Computed values

Q: What does r²SCAN+rVV10 give for a-Zn25.7In19.4O54.9 (remark: a learned potential made the glass)?
A: The electronic dielectric constant is 4.55 and the static dielectric constant is 15.3.

Q: What does r²SCAN+rVV10 give for a-Nb16.8Hf13.7O69.5 (remark: a learned potential made the glass)?
A: The electronic dielectric constant is 4.33 and the static dielectric constant is 18.1.

Q: What does r²SCAN+rVV10 give for a-La12.2Zr11Mg8Hf6.8O62 (remark: a learned potential made the glass)?
A: The electronic dielectric constant is 4.18 and the static dielectric constant is 21.8.

Task: estimate the r²SCAN+rVV10 result for amorphous Zr40Bi34Te26 oxide (remark: a learned potential made the glass).
Answer: electronic dielectric constant 4.54 and static dielectric constant 22.9

Q: What does r²SCAN+rVV10 give for a-In18.8Ga9.8Zn8.2Sn4.1O59.2 (remark: a learned potential made the glass)?
A: The electronic dielectric constant is 4.19 and the static dielectric constant is 14.9.

Q: What does r²SCAN+rVV10 give for a-Ti30Si3.3O66.7 (remark: a learned potential made the glass)?
A: The electronic dielectric constant is 5.18 and the static dielectric constant is 26.3.

Q: What does r²SCAN+rVV10 give for amorphous In47Zn27Zr16Ga10 oxide (remark: a learned potential made the glass)?
A: The electronic dielectric constant is 4.32 and the static dielectric constant is 16.5.

Q: What does r²SCAN+rVV10 give for a-Ta14.2Hf10.3Y7.7O67.7 (remark: a learned potential made the glass)?
A: The electronic dielectric constant is 4.38 and the static dielectric constant is 21.1.

Q: What does r²SCAN+rVV10 give for amorphous Ti78Zr22 oxide (remark: a learned potential made the glass)?
A: The electronic dielectric constant is 5.44 and the static dielectric constant is 31.6.

Q: What does r²SCAN+rVV10 give for a-La22.9Zr15.3O55.6N6.2 (remark: a learned potential made the glass)?
A: The electronic dielectric constant is 4.68 and the static dielectric constant is 26.7.

Task: estimate the r²SCAN+rVV10 result for a-Ti13.4Ta12.8Si3.5Ba2.2O68.1 (remark: a learned potential made the glass).
Answer: electronic dielectric constant 4.37 and static dielectric constant 19.2

Q: What does r²SCAN+rVV10 give for amorphous La73Hf27 oxynitride with 6% N (remark: a learned potential made the glass)?
A: The electronic dielectric constant is 4.46 and the static dielectric constant is 24.2.

Task: estimate the r²SCAN+rVV10 result for amorphous P14Se86 (remark: a learned potential made the glass).
Answer: electronic dielectric constant 7.59 and static dielectric constant 10.5

Q: What does r²SCAN+rVV10 give for a-Li–O–B (11 at.% Li, 55.6 at.% O and 33.4 at.% B) (remark: a learned potential made the glass)?
A: The electronic dielectric constant is 2.37 and the static dielectric constant is 5.53.

Q: What does r²SCAN+rVV10 give for a-Zr14Hf10.7Si8.7O66.7 (remark: a learned potential made the glass)?
A: The electronic dielectric constant is 3.88 and the static dielectric constant is 16.3.

Task: estimate the r²SCAN+rVV10 result for a-Hf25.4La5.8Si3.1O65.7 (remark: a learned potential made the glass).
Answer: electronic dielectric constant 4.11 and static dielectric constant 19.1

Task: estimate the r²SCAN+rVV10 result for amorphous Si77Y23 oxynitride with 47% N (remark: a learned potential made the glass).
Answer: electronic dielectric constant 3.53 and static dielectric constant 9.78

Task: estimate the r²SCAN+rVV10 result for a-Zr23.3Ti10O66.7 (remark: a learned potential made the glass).
Answer: electronic dielectric constant 5.04 and static dielectric constant 26.3

Task: estimate the r²SCAN+rVV10 result for a-Al35.4Mg5.8O58.8 (remark: a learned potential made the glass).
Answer: electronic dielectric constant 2.83 and static dielectric constant 8.71

Q: What does r²SCAN+rVV10 give for a-Sn21.8Si8.1W2.6O67.5 (remark: a learned potential made the glass)?
A: The electronic dielectric constant is 3.73 and the static dielectric constant is 12.3.

Task: estimate the r²SCAN+rVV10 result for a-GeAsSe (atomic ratio Ge:As:Se = 40:26:34) (remark: a learned potential made the glass).
Answer: electronic dielectric constant 13.8 and static dielectric constant 20.7

Task: estimate the r²SCAN+rVV10 result for a-Zn20.5Sn15.6Ga4.9O59 (remark: a learned potential made the glass).
Answer: electronic dielectric constant 4.18 and static dielectric constant 14.9

Q: What does r²SCAN+rVV10 give for amorphous Hf65La19Ti16 oxide (remark: a learned potential made the glass)?
A: The electronic dielectric constant is 4.45 and the static dielectric constant is 23.0.

Q: What does r²SCAN+rVV10 give for amorphous Bi61Zr31Ba8 oxide (remark: a learned potential made the glass; the cells have voids)?
A: The electronic dielectric constant is 4.74 and the static dielectric constant is 24.7.